Simulation summary

| Crystal | System | Theory | Remark | FS energy vs. bare neutral DB, H2(g) and a hole at the Si VB edge [eV] |
|---|---|---|---|---|
| trivalent Si center back-bonded to two N atoms and one O atom near the Si(001)/Si2N2O interface | 3.5 Å into the amorphous Si2N2O from interface 1, total charge +1, reaction: among the atoms of Si-H + H on an anion, a step that breaks O-H and forms H-H | r2SCAN | one path at one site in one model; the H2 is bound to the site; the end was held apart, and is no minimum; not checked against measurements | 0.38 |